surface reaction BHBr_ads → BBr_ads + H_ads on single-crystal Mo(321); optB88-vdW//rev-vdW-DF2 (remark: the same calculation in rev-vdW-DF2 missed its lab check; the barrier may be too low, as DFT didn't follow the whole path); activation barrier from the adsorbed reactant 0.42 eV
Ge–N bond cleavage in Ge(OH)3-NHGe(OH)3 (a cluster model of an oxidized germanium nitride surface) by HCl in aqueous solution, 3 further explicit waters, etchant at 1 mol/L, its parts already together, associative path; ωB97M-V/SMD//B3LYP-D4 (remark: this method missed its lab check); Gibbs energy of the reactant complex relative to the separated reactants (25 °C) -9.9 kJ/mol; Gibbs energy of the first transition state relative to the separated reactants (Ge-Cl forms, 25 °C) 2.8 kJ/mol; Gibbs energy of the intermediate relative to the separated reactants (adduct, 25 °C) -20.2 kJ/mol; Gibbs energy of the second transition state relative to the separated reactants (Ge-N breaks, 25 °C) 5.1 kJ/mol; Gibbs energy of the product complex relative to the separated reactants (25 °C) -13.9 kJ/mol
gaseous ReCl, name: rhenium monochloride; binary-encounter-Bethe (BEB) theory on Hartree-Fock orbitals with an ωB97M-V threshold (remark: not checked against measurements; its ionization threshold is unsure; Hartree-Fock's electronic state may differ from DFT's; a ground state's spin is unsure); total electron-impact ionization cross section at 10 eV 0.366 Å²; total electron-impact ionization cross section at 12 eV 0.859 Å²; total electron-impact ionization cross section at 15 eV 2.04 Å²; total electron-impact ionization cross section at 20 eV 4.17 Å²; total electron-impact ionization cross section at 30 eV 6.61 Å²; total electron-impact ionization cross section at 50 eV 8.24 Å²
interstitial O in amorphous InGaZnO4 of low density (4.75 g/cm³), at a site where it rests at charge 0 as a peroxide ion, with O bonded to Ga at 1.91 Å, In at 2.21 Å, and O bonded to Zn at 2.06 Å, In at 2.22 Å; HSE06 (relaxed in HSE06) (remark: a learned potential made the glass; not checked against measurements, and a related check on crystals missed; the RPA puts such levels lower in energy; one site in one model); transition level below conduction band (0/-2) 1.13 eV